Simulation summary

Within DD-PBE0, one N atom replacing one O atom in amorphous In-Ga-Zn oxide (In:Ga:Zn atomic ratio 3:2:1) (at an O site originally bonded to Ga at 1.88 Å, Zn at 2.15 Å, In at 2.17 Å, Ga at 2.25 Å) (remark: a learned potential made the glass; not checked against measurements, and a related check on crystals missed; a single hole may be bound too weakly; one site in one model) is found to have a (0/+) thermodynamic transition level below the conduction band edge of 1.64 eV, a (-/0) thermodynamic transition level below the conduction band edge of 1.51 eV, a (0/+) thermodynamic transition level above the valence band edge of 1.68 eV and a (-/0) thermodynamic transition level above the valence band edge of 1.82 eV.

self-trapped holes (a peroxide at charge +2) in amorphous Ga-Zn oxide (Ga:Zn = 1:5) (on atoms within a few Å of an O site at the top of the valence band, originally bonded to Zn at 1.93 Å, Zn at 2.01 Å, Zn at 2.04 Å, Zn at 2.08 Å) was studied in HSE06 (relaxed in HSE06) (remark: a learned potential made the glass; not checked against measurements, and a related check on crystals missed; one site in one model), where its (0/2+) thermodynamic transition level below the conduction band edge equals 1.98 eV, its (+/2+) thermodynamic transition level below the conduction band edge equals 1.69 eV, its (0/+) thermodynamic transition level below the conduction band edge equals 2.27 eV, its (0/2+) thermodynamic transition level above the valence band edge equals 0.59 eV, its (+/2+) thermodynamic transition level above the valence band edge equals 0.88 eV and its (0/+) thermodynamic transition level above the valence band edge equals 0.30 eV.

F on O's site in amorphous In-Ga-Zn oxide (In:Ga:Zn = 2:1:2) (at an O site originally bonded to Zn at 1.97 Å, In at 2.04 Å, In at 2.09 Å) was studied in r2SCAN (remark: a learned potential made the glass; not checked against measurements; one site in one model; in a larger cell the conduction band may take its electrons), where its (-/+) thermodynamic transition level below the conduction band edge equals -1.62 eV.

fluorine substituting for oxygen in amorphous indium gallium oxide with In:Ga = 2:1 (at an O site originally bonded to In at 2.08 Å, In at 2.14 Å, In at 2.15 Å, In at 2.40 Å) was studied in DD-PBE0 (remark: a learned potential made the glass; not checked against measurements; one site in one model), where its (-/+) thermodynamic transition level below the conduction band edge equals -1.17 eV.

Within HSE06 (relaxed in HSE06), O_i in a-InGaZnO4 (quench rate 3 K/ps) (at a site where it rests at charge 0 as a peroxide ion, with O bonded to Ga at 1.98 Å, In at 2.13 Å, and O bonded to Zn at 2.01 Å, In at 2.23 Å) (remark: a learned potential made the glass; not checked against measurements, and a related check on crystals missed; one site in one model) is found to have a (-/0) thermodynamic transition level below the conduction band edge of 0.87 eV, a (2-/-) thermodynamic transition level below the conduction band edge of 1.13 eV, a (2-/0) thermodynamic transition level above the valence band edge of 1.70 eV, a (-/0) thermodynamic transition level above the valence band edge of 1.83 eV and a (2-/-) thermodynamic transition level above the valence band edge of 1.57 eV.

an interstitial O2 molecule in amorphous In-Ga-Zn oxide (In:Ga:Zn = 10:1:1) (at a site beside a void where it rests at charge 0 as a triplet O2 molecule, with O bonded to Zn at 2.32 Å, and O bonded to no metal) was studied in r2SCAN (remark: a learned potential made the glass; not checked against measurements, and a related check on crystals missed; one site in one model; in a larger cell the conduction band may take its electrons), where its (2-/0) thermodynamic transition level below the conduction band edge equals -0.01 eV and its (2-/-) thermodynamic transition level below the conduction band edge equals -0.22 eV.

Within r2SCAN+rVV10, C on B's site beside C on N's site in free-standing monolayer h-BN (remark: the conduction band edge is a weakly bound state; such values missed their lab check) is found to have a (0/+) thermodynamic transition level below the conduction band edge of 5.56 eV.

nitrogen substituting for oxygen in amorphous indium zinc oxide with In:Zn = 1:3 (mean over sites) was studied in HISS (remark: a learned potential made the glass; not checked against measurements, and a related check on crystals missed; a single hole may be bound too weakly), where its (0/+) thermodynamic transition level below the conduction band edge equals 1.03 eV, its (-/0) thermodynamic transition level below the conduction band edge equals 1.06 eV, its (0/+) thermodynamic transition level above the valence band edge equals 1.91 eV and its (-/0) thermodynamic transition level above the valence band edge equals 1.88 eV.